First-principles data

Within transition-state theory on r2SCAN+rVV10 (no better than guessing on published processes), the initial uptake of MoOF4 after the inhibitor aniline (100 Pa; a layer with a one-molecule gap in each cell wherever it stays) on bare Mo(110) against amorphous Si3N4 having 4.3 NH2 and 4.3 NH sites per nm² (at 10 Pa precursor) (remark: this method missed its lab check on sticking probabilities; first steps on ideal surfaces, not a film's selectivity; one patch of a glass that a learned potential made; the slab has a lower form; this approach missed its lab check on selectivity; uptake on Mo(110) may be too high) is found to have a lg of the substrate-to-substrate uptake rate ratio, Mo(110) divided by Si3N4, T = 250 °C of 0.0, a lg of the substrate-to-substrate uptake rate ratio, Mo(110) divided by Si3N4, T = 400 °C of 0.0 and a lg of the substrate-to-substrate uptake rate ratio, Mo(110) divided by Si3N4, T = 550 °C of 0.1.